First-principles data

r2SCAN+U predicts that monoclinic Ca₂LaO₆U [Pc] has a U 5f electron count per atom (filled states) of 2.6, a mean energy of the filled uranium 5f states measured from the valence band edge of -1.63 eV, an O 2p electron count per atom (filled states) of 4.9 and a mean energy of the filled oxygen 2p states measured from the valence band edge of -2.92 eV.
r2SCAN gives hexagonal LaMg₃Pd₂ [P6/mmm] a magnetization of 0.044 T and a spin polarization P at the Fermi energy of 4 %.
r2SCAN gives cubic IrTa₂V [Fm3̄m] an intraband plasma frequency of 2.73 eV, a root mean square (RMS) electron velocity on the Fermi surface of 4.42 ×10⁵ m/s and a ρ_0λ product of 32.1 ×10⁻¹⁶ Ω m².
r2SCAN predicts that tetragonal Mo₂Sc₅ [I4/mmm] has a net magnetic moment μ of 0.00 μB/atom.
r2SCAN+U gives triclinic CuLiO₉P₃ [P1̄] a magnetization of 0.069 T.
r2SCAN gives orthorhombic Ge₂Sn₂Y₅ [Cmce] a second-order elastic constant C11 of 151 GPa, a second-order elastic constant C12 of 31.5 GPa, a second-order elastic constant C13 of 31.2 GPa, a second-order elastic constant C22 of 114 GPa, a second-order elastic constant C23 of 34.4 GPa and a second-order elastic constant C33 of 117 GPa.
r2SCAN gives orthorhombic AlCa₂Pt₂Zn [Ibam] a Pt–Al nearest-neighbor distance of 2.50 Å, a Pt–Zn nearest-neighbor distance of 2.59 Å and a Ca–Pt nearest-neighbor distance of 3.11 Å.
r2SCAN + SOC predicts that tetragonal Ga₂PoSe₄ [I4/m] has a r2SCAN band gap with spin-orbit coupling of 1.71 eV.
r2SCAN+U+rVV10 predicts that monoclinic Br₇IMn₃ [Cm] has a principal EFG component V_zz at the I site of -10.1 ×10²¹ V/m², a η of the EFG at I of 0.09, a magnitude of the I quadrupole coupling constant of 167 MHz and a highest I NQR frequency of 50.1 MHz.
r2SCAN gives hexagonal GeMgSr [P6̄2m] a Mg–Ge nearest-neighbor distance of 2.88 Å and a Sr–Ge nearest-neighbor distance of 3.19 Å.
r2SCAN + SOC gives orthorhombic Na₂MoO₂F₄·H₂O [P2₁2₁2₁] a valence-band spin splitting of 0.00 meV and a conduction-electron spin splitting of 0.00 meV.
r2SCAN+U shifted to the HSE06 gap gives tetragonal copper(II) chromite [I4₁/amd] a calculated absorption threshold measured from the band-gap energy of 0.18 eV, a lowest photon energy with direct absorption coefficient α_dir ≥ 10 μm⁻¹ of 2.31 eV, an optical absorption coefficient for vertical transitions at a wavelength of 589 nm of 0.00 per μm and a limiting efficiency of a 0.5-micrometre-thick solar cell based on the direct absorption spectrum of 15.1 %.
r2SCAN + SOC predicts that triclinic C₁₈H₂₀N₂O₁₄S₂ [P1̄] has a valence-band spin splitting of 0.00 meV, a valence-band spin-splitting coefficient α of 0.00 eV Å, a conduction-electron spin splitting of 0.00 meV and a spin-splitting parameter α of the conduction band of 0.00 eV Å.
r2SCAN predicts that MgPd2Sb [P4/mmm] has an average Mg Bader charge of 1.62 e, an average Pd Bader charge of -0.80 e and an average Sb Bader charge of -0.03 e.
r2SCAN predicts that tetragonal Ge₂Ni₄Sc [P4₂/mnm] has a CIE L* of 80, a CIELAB a* of 3, a CIELAB b* of 6 and a C* value in CIELAB color space of 7.
r2SCAN+rVV10 gives monoclinic C₁₅H₁₀MnO₇ [C2/c] an E_form of -0.52 eV/atom.
r2SCAN gives orthorhombic Rh₂Ti₂Zn [Immm] a R at λ = 450 nm of 55 %, a R at λ = 550 nm of 50 %, a R at λ = 633 nm of 49 % and a R at λ = 650 nm of 49 %.
HSE06 predicts that orthorhombic C₄H₈AgNO₂S [P2₁2₁2₁] has a calculated minimum vertical gap between the valence and conduction bands of 4.94 eV and a calculated band gap in the presence of spin-orbit coupling of 4.86 eV.
r2SCAN gives Fe2Rh4ZnAl [P4/mmm] a V/N of 13.3 Å³ per atom.
r2SCAN+rVV10 predicts that Ca2ZnSbP [P21/m] has a principal EFG component V_zz at the Zn site of 12.0 ×10²¹ V/m², a η of the EFG at Zn of 0.52, a magnitude of the Zn quadrupole coupling constant of 35.5 MHz, a highest Zn NQR frequency of 10.1 MHz, a principal EFG component V_zz at the Sb site of -4.07 ×10²¹ V/m² and a η of the EFG at Sb of 0.80.
r2SCAN+U+rVV10 gives trigonal Cl₆CsTlW [P312] an energy above the ground-state hull of 116 meV per atom and a D_calc of 3.81 g/cm3.
r2SCAN+rVV10 gives rhombohedral BiNi₂Te₃ [R3̄m] an average atomic basin volume of bismuth from Bader analysis of 29.3 Å3, an average atomic basin volume of nickel from Bader analysis of 12.7 Å3 and an average atomic basin volume of tellurium from Bader analysis of 29.6 Å3.
r2SCAN predicts that tetragonal Cu₄MnSc₅ [P4/mmm] has a 3d-projected local density of states at the Fermi level per eV per scandium atom of 0.68, a 3d-projected local density of states at the Fermi level per eV per manganese atom of 0.53 and a 3d-projected local density of states at the Fermi level per eV per copper atom of 0.090.
r2SCAN+rVV10 predicts that laitakarite (Bi₄Se₃) (remark: metallic, and in good metals electrons carry most of the heat) has a Pugh ratio (K/G) of 1.88, a v_l of 2.81 km s⁻¹, a transverse sound velocity of 1.56 km s⁻¹, a v_m of 1.74 km s⁻¹, a θ_D of 166 K and a κ_ph,min of 0.34 W m⁻¹ K⁻¹.
r2SCAN+rVV10 predicts that tetragonal Cl₂Cs [I4/mmm] has an electron DOS effective mass of 4.8 mₑ, an effective DOS N_c (T = 300 K) of 2.7e+20 cm⁻³, a CB1–CB2 separation of 2.45 eV, an effective mass of holes of 1.4 mₑ, a hole density-of-states effective mass of 5.5 mₑ and an effective density of states at the valence band edge at 300 K of 3.2e+20 cm⁻³.
r2SCAN shifted to the HSE06 gap gives Ag2CuPO4 [P1] a refractive index n at 52° from [100] (λ = 589 nm) of 2.19, a n (λ = 589 nm, E at 18° to c) of 2.28 and a refractive index n at 47° from [100] (λ = 589 nm) of 2.53.
r2SCAN+U+rVV10 gives monoclinic Cr₂MgMn₄O₁₂ [C2] a Cr local moment of 2.36 μB.
r2SCAN predicts that trigonal Cs₃KO₈Ru₂ [P3̄m1] has an average atomic basin volume of cesium from Bader analysis of 35.4 Å3, an average atomic basin volume of potassium from Bader analysis of 18.7 Å3, an average atomic basin volume of ruthenium from Bader analysis of 12.8 Å3 and an average atomic basin volume of oxygen from Bader analysis of 18.6 Å3.
r2SCAN predicts that Ni2Pt4Cu3 [C2/m] has an E_form of -0.13 eV/atom.
r2SCAN gives Ag3TeF8 [C222] a net magnetic moment μ of 0.08 μB/atom.
r2SCAN gives ZrNb5Ru6 [P2/m] an average atomic basin volume of zirconium from Bader analysis of 12.0 Å3, an average atomic basin volume of niobium from Bader analysis of 13.5 Å3 and an average atomic basin volume of ruthenium from Bader analysis of 18.8 Å3.
r2SCAN+rVV10 predicts that tetragonal Ba₃S₅Sn [I4/mcm] has a principal EFG component V_zz at the Sn site of -3.54 ×10²¹ V/m² and a η of the EFG at Sn of 0.00.